First-principles data

[PET-OMat-S (machine-learned potential)] HfTi3O8 (Cmmm), +1.5% uniaxial strain along [010], other dimensions held: energy relative to the unstrained cell = 3.162 meV/atom, uniaxial stress, positive in tension = 5.907 GPa
[LDA] α-titanium monoxide (C2/m, no. 12), -1% biaxial strain in the (001) plane: energy relative to the unstrained cell = 2.923 meV/atom, mean in-plane stress, positive in tension = -4.795 GPa
[WC] wurtzite lithium fluoride, -1% biaxial strain in the (0001) plane: energy relative to the unstrained cell = 0.510 meV/atom, mean in-plane stress, positive in tension = -0.798 GPa
[PBE+D3(BJ)] ordered InGa0.5Al0.5O3 (P-6m2, no. 187), +1.2% biaxial strain in the (0001) plane: energy relative to the unstrained cell = 2.938 meV/atom, mean in-plane stress, positive in tension = 3.276 GPa
[GGA-PBE] ZnCdO2 (Cm), +1% biaxial strain in the (010) plane: energy relative to the unstrained cell = 1.168 meV/atom, mean in-plane stress, positive in tension = 1.399 GPa
[MACE-MPA-0 (machine-learned potential)] LiCrS2 (C2/m), -1.6% biaxial strain in the (001) plane: energy relative to the unstrained cell = 4.627 meV/atom, mean in-plane stress, positive in tension = -2.908 GPa
[PET-OMat-S (machine-learned potential)] ordered Mg0.375Zn0.625O (Pm, no. 6), +0.75% shear strain between [001] and [010]: energy relative to the unstrained cell = 0.105 meV/atom, shear stress = 0.350 GPa
[PET-OMat-S (machine-learned potential)] akimotoite (magnesium metasilicate), -1% uniaxial strain along [0001]: energy relative to the unstrained cell = 0.903 meV/atom, uniaxial stress, positive in tension = -3.217 GPa
[PET-OMat-S+D3(BJ) (machine-learned potential)] ordered WSe1.5S0.5 (Cm, no. 8), -1.5% biaxial strain in the (100) plane: energy relative to the unstrained cell = 6.400 meV/atom, mean in-plane stress, positive in tension = -3.605 GPa
[GGA-PBEsol] ordered Ge0.25Si0.75 (Pmn2_1, no. 31), +3% biaxial strain in the (010) plane, other dimensions held: energy relative to the unstrained cell = 23.54 meV/atom, mean in-plane stress, positive in tension = 5.777 GPa
[GGA-PBE] Ga2ScN3 (P6_3mc, no. 186), +2.4% uniaxial strain along [11-20]: energy relative to the unstrained cell = 4.608 meV/atom, uniaxial stress, positive in tension = 4.753 GPa
[SCAN] iridium diselenide (IrSe2) (P-3m1, no. 164), -1.2% biaxial strain in the (0001) plane (remark: doubtful: it includes the strain energy of another functional's geometry): energy relative to the unstrained cell = 3.856 meV/atom
[PET-MAD-S 1.6 (machine-learned potential)] calcite-type gallium borate, +3% biaxial strain in the (10-10) plane, other dimensions held: energy relative to the unstrained cell = 20.11 meV/atom, mean in-plane stress, positive in tension = 11.44 GPa
[PET-MAD-S 1.6 (machine-learned potential)] Ge4Si3C (Cm), -3.6% biaxial strain in the (001) plane, other dimensions held: energy relative to the unstrained cell = 35.29 meV/atom, mean in-plane stress, positive in tension = -9.140 GPa
[GGA-PBE] SnGeO4 (Pmn21), +2% biaxial strain in the (010) plane (remark: doubtful): energy relative to the unstrained cell = 7.570 meV/atom
[SevenNet-0+D3(BJ) (machine-learned potential)] HfPtSe4 (P2/m), +2.4% biaxial strain in the (100) plane, other dimensions held: energy relative to the unstrained cell = 9.398 meV/atom, mean in-plane stress, positive in tension = 2.675 GPa